Simulation summary

strained cells' levels (r2SCAN, without spin-orbit coupling) run on half-Heusler PtYSb, temperature: 900, bands: hse06, carriers: holes, doping: 19 finished: holes' deformation potential = 2.1 eV
r²SCAN run on tetragonal YOF, temperature: 300 finished: lattice thermal conductivity along c at 300 K by the Boltzmann equation in r2SCAN = 3.58 W/(m K)
r²SCAN run on CrBO3 (No. 167), (10-14) surface finished: surface energy = 1.21 J/m²
r2SCAN with spin-orbit coupling run on SrCa2Hf2O7 (Cmc21) finished: valley splitting of the valence edge in r2SCAN = 10 meV